With PBEsol+SOC, we obtain for a film with its surfaces parallel to the (100) planes of lanthanum rhodium palladium phosphide (LaRhPdP2) (approximately 8 Å thick, indexed in the ordered unit cell, with Y on the outermost La sites) a work function of 4.42 eV. Calculations on the (110) surface of Ta2Ru3 [I4/mmm] (4.5 Å film) with PET-MAD-S 1.6 (machine-learned potential) yield a surface energy of 2.48 J/m2. With HSE06+D3(BJ), we obtain for the Sb_As defect in AsP3 [Cm] (substituted fraction x = 1/12) a calculated gap between filled and empty levels of 0.000 eV. Calculations on the (110) surface of ZrFeRhGa [F-43m] (6.5 Å film) with r2SCAN yield a mean distance to the nearest neighbour of 2.600 Å, a distance between the film's outermost nuclei of 4.520 Å and a shortest distance between two atoms of 2.575 Å. With rMS-RPBEl, we obtain for La4PTe3 [C2/m] a density of states within about 0.4 eV of the Fermi level of 0.496 states/eV per atom. Calculations on MnSeTe [P3m1] with HSE06 yield a net magnetic moment of 1.02 μB/atom. Calculations on intermetallic La3In2 (010) [Immm] (film 3.7 angstroms in thickness) with PBEsol yield a work function of 3.90 eV. Calculations on InGaS2Se [Cmc21] with HSEsol yield a calculated band gap of 2.37 eV. Calculations on the (11-20) surface of Ta3TiC4 [R-3m] (4.7 Å film) with HSE06 yield a density of states within about 0.2 eV of the Fermi level of 0.340 states/eV per atom. With HSEsol, we obtain for barium nickel germanide (BaNiGe2) [P21/m] a calculated band gap of 0.00 eV. Calculations on the Ni_Rh defect in sodium rhodium selenide (NaRhSe2) [R-3m] (substituted fraction x = 1/7) with PBEsol+SOC yield a net spin moment of the cell of 1 μB, a largest spin moment on one atom of 0.566 μB and a largest orbital moment on one atom, in size of 0.043 μB. With r2SCAN+SOC, we obtain for the Se_Te defect (next to 1 Ag and 3 Pt) in platinum silver telluride (Pt3Ag3Te8) [R-3m] (substituted fraction x = 1/16) a density of states within about 0.4 eV of the Fermi level of 0.518 states/eV per atom. With r2SCAN, we obtain for the Ge_Al defect in manganese aluminum fluoride (MnAlF5) [Cmcm] (substituted fraction x = 1/6) (remark: doubtful: two programs disagree under PBEsol) a substitution energy of 7.61 eV. Calculations on intermetallic Ta3V3Rh2 (10-10) [R32] (film 8.0 angstroms in thickness) with r2SCAN+SOC yield a calculated band gap of 0.00 eV. With HSEsol, we obtain for a film with its surfaces parallel to the (110) planes of intermetallic ThAu2In (≈12-Å-thick layer) a work function of 4.10 eV. Calculations on an ultrathin sheet of As2OS2 [P1] (1L) with HSE06+D3 yield a cleavage energy of 0.20 J/m2. With PBEsol, we obtain for intermetallic NbCo (010) [Pnma] (film 5.9 angstroms in thickness) a calculated band gap of 0.00 eV. Calculations on the (110) surface of NbCoNiAl [F-43m] (8.3 Å film) with r2SCAN yield a mean distance to the nearest neighbour of 2.492 Å, a distance between the film's outermost nuclei of 6.408 Å and a shortest distance between two atoms of 2.417 Å. With r2SCAN+D3(BJ), we obtain for intermetallic IrPt3 (111) [Pm-3m] (film 13.5 angstroms in thickness) (remark: doubtful) a density of states within about 0.2 eV of the Fermi level of 1.594 states/eV per atom. With HSE06, we obtain for Mg substituting for Li in LiCdPSe4 [I-4] (1 in 5) a calculated widest gap near the Fermi level of 2.530 eV and a calculated gap between filled and empty levels of 0.000 eV. With r2SCAN, we obtain for a film with its surfaces parallel to the (001) planes of nickel gallium oxide (NiGaO3) (film thickness ca. 9 Å, {0001} surface in the underlying hexagonal setting, Al substitution at the outermost Ga positions) a net magnetic moment of 0.20 μB/atom. With r2SCAN, we obtain for the Se_I defect (2-fold site) in cesium calcium iodide (Cs2CaI4) [I4/mmm] (substituted fraction x = 1/20) a lattice constant a of 6.148 Å, a lattice constant c of 19.16 Å, a mean distance from the doped site to its nearest neighbour of 2.872 Å and a change in volume per atom of -0.128 %. With optB88-vdW, we obtain for the Sb_Sn defect in magnesium titanium tin carbide (MgTi4SnC2) [P-6m2] (substituted fraction x = 1/4) a density of states within about 0.4 eV of the Fermi level of 0.621 states/eV per atom. Calculations on TiWCo6Al4 [Pmmm] with PET-OMat-S (machine-learned potential) yield a bulk modulus of 176 GPa.